DFT results

According to GGA-PBEsol, a hcp Ru(0001) slab (film thickness 4.2 Å) has a DOS within ~0.2 eV of E_F of 1.339 states/eV per atom.